First-principles data

According to r²SCAN+SOC, conduction electrons in O6 Sr1 W1 Zr1 (space group P-31c, #163) (remark: The electrons are so heavy that they may hop rather than move in bands, which the calculation assumes) has a Seebeck coefficient at 600 K and a carrier concentration of 1e+18 cm⁻³ of -789 uV/K, a Seebeck coefficient at 600 K and a carrier concentration of 1e+19 cm⁻³ of -591 uV/K, a Seebeck coefficient at 600 K and a carrier concentration of 1e+20 cm⁻³ of -393 uV/K and a Seebeck coefficient at 600 K and a carrier concentration of 1e+21 cm⁻³ of -199 uV/K.
At the DFT (r2SCAN) level, Bi1 Pd1 (space group P6<sub>3</sub>/mmc, #194) shows a vibrational free energy at 50 K of 16 meV per atom, a vibrational free energy at 100 K of 7 meV per atom, a vibrational free energy at 200 K of -24 meV per atom, a vibrational free energy at 298 K of -68 meV per atom, a vibrational free energy at 600 K of -246 meV per atom and a vibrational free energy at 1000 K of -543 meV per atom.
At the DFT (r2SCAN) level, Ge1 S2 (space group I-42d, #122) (remark: without LO-TO splitting) shows a highest optical phonon frequency at Γ of 404 cm⁻¹.
According to r²SCAN+SOC, electrons in AgZnPO4 (space group P21/c) has a maximum S²σ/τ at 300 K of 2.9 ×10¹⁰ W/(m K² s), a maximum S²σ/τ at 600 K of 8.0 ×10¹⁰ W/(m K² s) and a maximum S²σ/τ at 900 K of 14 ×10¹⁰ W/(m K² s).